Simulation summary

Crystal; Space group; Case; Method; Remark; Result
AlRh; Pm-3m; Ir_Rh, rich limits from the elemental reference phases or the onset of spontaneous vacancy formation, neglecting secondary compound phases; PBEsol on r2SCAN geometries; not checked against measurements; "defect formation energy of dissolved Ir, Rh-rich chemical potentials, bulk Ir reference 0.31 eV; defect formation energy of dissolved Ir, Al-rich chemical potentials, bulk Ir reference -1.63 eV"
Ti2AlC; P63/mmc; Sb on C's site; PBEsol on r2SCAN geometries; not checked against measurements; Sb impurity formation energy, referenced to bulk Sb and diamond 6.35 eV
Al3Ni2; P-3m1; Cu_Ni, rich limits from the elemental reference phases or the onset of spontaneous vacancy formation, neglecting secondary compound phases; r2SCAN; not checked against measurements; "defect formation energy of dissolved Cu, Ni-rich chemical potentials, bulk Cu reference 0.79 eV; defect formation energy of dissolved Cu, Al-rich chemical potentials, bulk Cu reference -0.81 eV"
Ni3Si; Pm-3m; Ga_Si; PBEsol on r2SCAN geometries; not checked against measurements; heat of solution of gallium (references: bulk Ga and bulk Si) 0.77 eV
TiSi; Pnma; Pd on Si's site; r2SCAN; not checked against measurements; heat of solution of palladium (references: bulk Pd and bulk Si) 1.19 eV
TaN; P-6m2; Os on Ta's site; RPBE on r2SCAN geometries; not checked against measurements; heat of solution of osmium (references: bulk Os and bulk Ta) 4.55 eV
Al3Ru2; I4/mmm; Ca_Ru; PBEsol on r2SCAN geometries; not checked against measurements; heat of solution of calcium (references: bulk Ca and bulk Ru) 3.31 eV
VSi2; P6222; O_i, lowest-energy site, O referenced to H2O with H2 as by-product; r2SCAN+rVV10 on rescaled r2SCAN geometries; not checked against measurements; "energy of solution ΔE_sol (ZPE not included) 2.58 eV; heat of solution with the ZPE correction calculated in r2SCAN 2.38 eV"